Calculated properties

LuSbAs [C2] was studied in PBEsol, where its distance from arsenic to the closest atom in its first coordination shell equals 2.656 Å and its d$_{max}$ from As to its first coordination shell equals 3.215 Å. Mo$_2$Ni$_9$Ga$_3$ [P$\bar{3}$m1, trigonal] was studied in PBE, where its E$_{form}$ equals 0.14 eV per atom. Within revPBE, CdCo3O4 [Pm-3m] (remark: not the ground state; without LO-TO splitting) is found to have a maximum zone-center phonon frequency (no LO-TO splitting) of 535 cm-1. Within SCAN, Nb$_3$Bi [Pm$\bar{3}$n, cubic] (remark: doubtful) is found to have an electronic density of states near the Fermi level (within about 0.2 eV) of 0.361 states/eV per atom. PtSi$_4$ [P4/nbm, tetragonal] was studied in WC, where its calculated band-gap energy equals 0.00 eV. Within GFN1-xTB (tight binding), Ga$_4$N$_3$As [P3m1, trigonal] is found to have a volume per atom of 15.7 Å³ per atom. Within PBE+SOC, δ-WN [P-6m2] is found to have an electronic density of states near the Fermi level (within about 0.2 eV) of 0.541 states/eV per atom and a Fermi-surface average of v$_F$ of 6.479 10⁵ m/s. Al$_8$Te$_2$Se$_5$S [Pm, monoclinic] (+4.5% uniaxial strain along [100], other dimensions held) was studied in PBE+D3(BJ), where its electron effective mass equals 0.45 m₀. Within PBE+U, Y$_2$NiBiO$_7$ [Imma, orthorhombic] is found to have a volume per atom of 12.9 Å³ per atom. VSn$_4$S$_9$Se [P3m1, trigonal] (+2.4% biaxial strain in the (0001) plane) was studied in LDA, where its total magnetic moment per atom equals 0.07 μB per atom. Within HSE06@PBE, B$_6$N$_5$P [R3, rhombohedral] is found to have a calculated band-gap energy of 4.81 eV. Within PBEsol, wurtzite zinc monoselenide [P6$_3$mc, hexagonal] (-2% biaxial strain in the (0001) plane) is found to have a calculated smallest valence-to-conduction band gap at the same k-point of 1.079 eV. Experiment gives unstrained ZnSe (wurtzite, P63mc) a band gap of 2.8 eV (0 K, direct).